When the Ge(GeH3)3-GeH3 + HO2⁻ reaction (aqueous Ge-Ge oxidation, cluster model of Ge) (3 more waters included explicitly, 1 mol dm⁻³ etchant, oxidation proceeds stepwise) is calculated with PBE0-D3(BJ)/SMD//B3LYP-D4 (remark: this method missed its lab check; ωB97M-V's barriers for Ge and SiGe are far above those from measured etch rates), the ΔG‡ at 25 °C (maximum rise in G from the reactants or any prior minimum) is 107.4 kJ mol⁻¹ and the log10(k_Eyring/s⁻¹) per bond at 25 °C with 1 mol/L etchant is -6.0.

When C_i in bcc Mo at the asymmetric Σ75 GB (3 -4 0)/(2 -11 10), 52.2° (MLFF-screened site, rank 102 out of 140 counting from the most stable, areal solute concentration 0.67 atoms/nm²) is calculated with RPBE (remark: not checked against measurements), the energy of segregation from the most favorable bulk Mo site (negative for exothermic segregation) is -0.42 eV.

We ran HSE06 on wurtzite AlN with Zn on 18.8% of the cation sites and compensating vacancies on 6.25% of the N sites (0 GPa, Al39Zn9N45 quasirandom supercell, single configuration, one polar domain) (remark: the same calculation in r2SCAN+rVV10 missed its lab check) and found that its 33 component of the piezoelectric strain tensor d is 6.2 pm/V, its 31 component of the piezoelectric strain tensor d is -2.5 pm/V, its 15 component of the piezoelectric strain tensor d is -3.1 pm/V and its effective d33,f of a film clamped by its substrate, along c is 4.52 pm/V.

When gaseous TiF4 (10 Pa in N2 diluent (100 Pa)) is calculated with ωB97M-V//PBE0-D3(BJ) (remark: not checked against measurements), the log₁₀ of the equilibrium monomer fraction on a formula-unit basis at 100 °C is 0.0, the log₁₀ of the equilibrium monomer fraction on a formula-unit basis at 200 °C is 0.0, the log₁₀ of the equilibrium monomer fraction on a formula-unit basis at 300 °C is 0.0 and the log₁₀ of the equilibrium monomer fraction on a formula-unit basis at 400 °C is 0.0.

When an O atom (bonded to 2 In, 1 Ga and 1 Zn; 3.72 Å from the defect) at interstitial H (charge -1; as a hydroxyl; nearest metals Ga at 2.3 Å, Zn at 2.4 Å, Zn at 2.5 Å, Ga at 2.6 Å and In at 2.8 Å) in amorphous In-Ga-Zn oxide (In:Ga:Zn = 1:1:2) is calculated with HSE06 on r2SCAN geometries (remark: such values missed their lab check; a learned potential made the glass; metals trap two of the electrons, and in HSE06 such forms are almost never as stable as charge +1; includes a lasting rearrangement of the glass), the ¹⁷O quadrupolar coupling constant C_Q is -2.87 MHz.

When the gas-phase reaction Si(CH3)3(NHSi(CH3)3) + Si(OH)(OSiH3)3 → Si(CH3)3(OSi(OSiH3)3) + Si(CH3)3(NH2) (second reactant: a molecular model of a lone silanol; surface modeled: silica) is calculated with transition-state theory with Eckart tunneling on ωB97M-V//ωB97X-D3(BJ) (remark: not checked against measurements), the log10(k∞/cm³ molecule⁻¹ s⁻¹) at 100 °C is -26.1, the log10(k∞/cm³ molecule⁻¹ s⁻¹) at 200 °C is -24.6, the log10(k∞/cm³ molecule⁻¹ s⁻¹) at 300 °C is -23.6 and the log10(k∞/cm³ molecule⁻¹ s⁻¹) at 400 °C is -22.8.

When oxygen-vacancy–nitrogen complex near the interface of an amorphous Al2O3 film on amorphous InGaZnO4 (0.4 Å from interface 2 on the amorphous Al2O3 side) is calculated with TASK (remark: one site in one model; a metastable level in HSE06; includes a wider rearrangement of the stack; an unsure charge correction; the same calculation in HSE06 missed its lab check), the E(+4/+3) − EV, with EV of amorphous InGaZnO4 is 0.73 eV.

We ran rev-vdW-DF2//r2SCAN+rVV10 on the reaction O-H* + HfI4 → O-HfI3* + HI on TiN(111), with a full layer of O in the places of the next N, and H on one O in three (0.93 nm² cell) (remark: not checked against measurements) and found that its ΔE_rxn (separated reactants → adsorbed products) is -0.94 eV, its ΔEr for non-interacting reactants going to non-interacting products is -0.59 eV and its desorption energy E_des of the gas-phase product is 0.35 eV.